Simulation summary

With r2SCAN, we obtain for an O atom (bonded to 1 Ga and 3 Zn; 3.33 Å from the defect) at an O vacancy holding one H (charge +1; as H on metal; the missing O was bonded to 1 Ga and 3 Zn; nearest metals Ga at 1.8 Å, Zn at 2.0 Å, Zn at 2.3 Å, Zn at 2.8 Å and Ga at 3.4 Å) in amorphous mixed oxide of indium, gallium and zinc in the atomic proportions 1:3:6 (remark: not checked against measurements; a learned potential made the glass; without the cell's charged background, about 0.2 eV higher per unit of positive charge; with the core hole its sign may differ) an O 1s binding energy shift in the initial-state approximation, relative to the O mean in the pristine film of 0.60 eV and an initial-state O 1s core-level shift (CLS) from the same atom's binding energy in the pristine structure of -0.08 eV.